Calculated properties

According to r2SCAN, monoclinic TlBaAsS4 (space group P21/m, monoclinic) has a r2SCAN gap without the coupling of 1.91 eV.

At the r2SCAN level, orthorhombic RbPtWO6 (space group Imma, orthorhombic) shows a magnetisation of 0.040 T and a spin polarisation at Fermi level of -58 %.